DFT results

crystal; case; method; remark; result
bare Ta(110); "C atom (in C6H18HfN3; bonded to 3 H and N; C-N 1.44 Å) of the adsorbed product of the step Hf(NMe2)4 → Hf(NMe2)3* + NMe2*, coverage 0.81 per nm²"; r2SCAN on r2SCAN+rVV10 geometries; "the product may have lower forms; the hole is probably overscreened in this small cell; a charge-transfer final state, so the main line may lie higher"; "Bader charge of C (with the core hole, counting its charge) -0.77 e; adsorbate's gain of Bader electrons with the core hole (which overstates the charge transfer) 0.69"
Be-substituted AlAs (F-43m, Al-site dopant fraction 6.25%, dopant concentration 1.4×10²¹ cm⁻³); periodic array of neutral dopants, at the undoped r2SCAN lattice, no spin-orbit coupling; TASK on r2SCAN geometries; the same calculation in HSE06 missed its lab check; "optical effective mass (undoped host with as many holes in rigid bands) 0.575 m_e; unscreened plasma energy (undoped host with as many holes in rigid bands) 1.81 eV"
a free-standing (112) film of 8 cation layers cut from tetragonal (P42/nmc) ZrO2; indexed on a 3.6 × 3.6 × 5.2 Å cell, with 1 × (O replaced by NH) on each face per 37 Å² cell; one-shot HSE06 on r2SCAN+rVV10 orbitals and geometries; "not checked against measurements; sensitive to the arrangement of H; the k-mesh can miss a band edge"; electron affinity (from the bulk band edge, mean of both faces) 1.46 eV
amorphous Ga-Zn oxide (Ga:Zn = 1:1); "O atom (of a hydroxyl; neighbours Zn at 1.99 Å (which has 4 O), Zn at 2.01 Å (4 O), Zn at 2.04 Å (4 O); H at 1.028 Å; 1.03 Å from the defect) at interstitial H (charge -1; as a hydroxyl; nearest metals Zn at 2.2 Å, Zn at 2.3 Å, Zn at 2.4 Å, Zn at 2.5 Å and Zn at 2.8 Å)"; r2SCAN meta-GGA; "such values missed their lab check; a learned potential made the glass; metals trap two of the electrons; includes a lasting rearrangement of the glass"; "quadrupole coupling C_Q of ¹⁷O -2.77 MHz; field-gradient asymmetry η 0.87"